Simulation summary

TlF3·H2O (Cm) was studied in r²SCAN+rVV10, where its net magnetic moment μ equals 0.0 Bohr magnetons per atom.